According to rev-vdW-DF2, Sc2BiSe (space group R-3m) has an elastic tensor component C13 of 53.82 GPa, an elastic tensor component C33 of 112.8 GPa, an elastic tensor component C44 of 57.00 GPa, a Poisson's ratio (Voigt–Reuss–Hill average) of 0.260, an aggregate compressional wave velocity VP of 4.333 km/s and an aggregate shear-wave velocity VS of 2.469 km/s. At the PBEsol level, tetragonal Ba2Al (space group I4/mmm) shows an elastic tensor component C13 of 8.41 GPa, an elastic tensor component C33 of 15.76 GPa, an elastic tensor component C44 of 11.62 GPa, an unscreened plasma energy averaged over polarisation directions of 3.410 eV, a Drude plasma frequency for light polarized in the basal plane of 3.862 eV and a Drude plasma energy ħω_p along the c axis of 2.249 eV. At the PBEsol level, rhombohedral CdLaAg2 (space group R-3m) shows an elastic tensor component C13 of 55.57 GPa, an elastic tensor component C33 of 59.44 GPa, an elastic tensor component C44 of 24.16 GPa, a Poisson's ratio (Voigt–Reuss–Hill average) of 0.355, an aggregate compressional wave velocity VP of 3.294 km/s and an aggregate shear-wave velocity VS of 1.562 km/s. At the PBEsol level, Ba2ScLiO4 (space group P4/mmm) shows an elastic tensor component C13 of 32.51 GPa, an elastic tensor component C33 of 144.5 GPa, an elastic tensor component C44 of 5.88 GPa and a Poisson's ratio (Voigt–Reuss–Hill average) of 0.352.